First-principles data

According to GGA-PBE, KLaZr2O6 (space group P4/mmm) has a mean electron mass of 0.58 electron masses.

According to GGA-PBE, CdMgO4Zn2 (space group Pm, #6) has a mean electron mass of 0.17 electron masses.

At the revPBE level, MgPb2S2Se (space group P3m1, #156) shows a mean electron mass of 0.28 electron masses.

At the GFN1-xTB (tight binding) level, W2MoS4Se2 (space group P3m1) (+1% uniaxial strain along [0001]) shows a mean electron mass of 0.84 electron masses.

At the r2SCAN+D3(BJ) level, WMoS4 (space group Cm) (-3.6% biaxial strain in the (100) plane, other dimensions held) (remark: doubtful) shows a mean electron mass of 0.48 electron masses.

According to GGA-PBEsol, rutile zinc fluoride (space group P42/mnm, #136) (-0.8% uniaxial strain along [100]) has a mean electron mass of 0.42 electron masses.

According to r²SCAN, KLiSnN2 (space group P-4m2) (+1% biaxial strain in the (100) plane, other dimensions held) has a mean electron mass of 0.21 electron masses.

At the GGA-PBEsol level, GeIn2O7Si (space group Cm, #8) (+4.5% shear strain between [001] and [010]) shows a mean electron mass of 0.30 electron masses.

At the rSCAN level, BaSr2Ti2SnO9 (space group P3m1) (+1% biaxial strain in the (11-20) plane) shows a mean electron mass of 1.42 electron masses.

At the GGA-PBE level, P2S6Zr (space group Fdd2, #43) (-1.2% biaxial strain in the (100) plane) (remark: doubtful) shows a mean electron mass of 1.77 electron masses.

According to GGA-PBEsol, AlO6Y3 (space group Cm, #8) (+2.4% biaxial strain in the (001) plane, other dimensions held) has a mean electron mass of 0.45 electron masses.

According to LDA, Ge2SSe (space group Pmn21, #31) has a mean electron mass of 0.21 electron masses.

According to rev-vdW-DF2, STeZn2 (space group P-4m2, #115) has a mean electron mass of 0.10 electron masses.

At the r²SCAN level, GeO6Si2 (space group C222, #21) shows a mean electron mass of 0.54 electron masses.

At the GGA-PBE level, HgS2Se2Zn3 (space group P3m1, #156) shows a mean electron mass of 0.08 electron masses.

At the vdW-DF-cx level, Mg2O5Zn3 (space group R3m, #160) (-2% uniaxial strain along [0001]) shows a mean electron mass of 0.22 electron masses.